Crystal & Case & Method & Remark & Result \\
\hline
amorphous HfO$_{2}$ with 6.7 OH per 100 Å² of surface & reaction O-H* + Hf(NMe2)4 → O-Hf(NMe2)3* + HNMe2 (Hf(NMe2)4 = tetrakis(dimethylamido)hafnium) at a full inhibitor layer of pinacolborane (bound by HBpin + H* → BC6H12O2* + H2; 3.3 per nm²), less one molecule per cell,, lateral cell area: 1.19 nm² & HSE06-D3(BJ)//r²SCAN+rVV10 & not checked against measurements; a surface atom is drawn up, over an unknown barrier; an unconfirmed saddle; one patch of a glass that a learned potential made & transition-state energy (relative to the separated reactants) 2.07 eV; activation barrier (from the adsorbed state) 3.06 eV; shift of the transition-state energy by the inhibitor (inhibited less uninhibited surface, each at its best site) 4.13 eV \\
bare Ru(0001) & reaction [C3H4F3S]* + Ru(EtCp)2 → EtCp* + [C3H4F3S]Ru(EtCp) (Ru(EtCp)2 = bis(ethylcyclopentadienyl)ruthenium) at a full inhibitor layer of CF3C2H4SH (bound by CF3C2H4SH → C3H4SF3* + ½ H2; 5.7 per nm²), 1.57 nm² cell & r²SCAN+rVV10 & not checked against measurements; an inhibitor lifts off the surface, over an unknown barrier; includes a rearrangement of the surface; its electronic state is in doubt; the top may be a constrained point on the way into the layer & transition-state energy (relative to the separated reactants) 6.62 eV \\
clean copper (111) surface & reaction Ru(EtCp)2 → Ru(EtCp)* + EtCp* (Ru(EtCp)2 = bis(ethylcyclopentadienyl)ruthenium) at a full inhibitor layer of 1,2,4-triazole (bound by triazole → C2H2N3* + ½ H2; 5.4 per nm²), lateral cell area: 1.48 nm² & r²SCAN+rVV10 & not checked against measurements; a lower path may exist; from a constrained structure, not a true saddle; the inhibitors move aside, over an unknown barrier & transition-state energy (relative to the separated reactants) 4.95 eV; activation barrier (from the adsorbed state) 5.71 eV \\
TiN (100), bare & reaction [C12H28NSi]* + Ru(EtCp)2 → EtCp* + [C12H28NSi]Ru(EtCp)* (Ru(EtCp)2 = bis(ethylcyclopentadienyl)ruthenium) at a full inhibitor layer of (dimethylamino)dimethyl(octyl)silane (bound by SiMe2(nOct)(NMe2) → SiC12H28N* + ½ H2; 1.1 per nm²), lateral cell area: 1.78 nm² & r²SCAN+rVV10 & not checked against measurements; from a constrained structure, not a true saddle & transition-state energy (relative to the separated reactants) 4.82 eV \\
amorphous SiO$_{2}$ with 4.1 OH per 100 Å² of surface & reaction O-[C3H9Si]* + Ru(EtCp)(NC4H4) → O-Ru(NC4H4)* + [C3H9Si]EtCp (Ru(EtCp)(NC4H4) = (ethylcyclopentadienyl)(pyrrolyl)ruthenium) at a full inhibitor layer of (dimethylamino)trimethylsilane (bound by SiMe3(NMe2) + H* → SiC3H9* + C2H7N; 2.8 per nm²), lateral cell area: 1.45 nm² & ωB97M-V//r²SCAN+rVV10 & not checked against measurements; from a constrained structure, not a true saddle; one patch of a glass that a learned potential made; the slab has a lower form & transition-state energy (relative to the separated reactants) 3.95 eV; activation barrier (from the adsorbed state) 4.70 eV \\
clean tungsten (110) surface & reaction HfCp2Me2 → Hf(C5H5)2Me* + Me* (HfCp2Me2 = bis(cyclopentadienyl)dimethylhafnium) at a full inhibitor layer of aniline (bound by aniline → C6H6N* + ½ H2; 2.7 per nm²), less one molecule per cell,, lateral cell area: 1.48 nm² & optB88-vdW//r²SCAN+rVV10 & not checked against measurements; a lower path may exist & transition-state energy (relative to the separated reactants) -0.05 eV; activation barrier (from the adsorbed state) 1.09 eV \\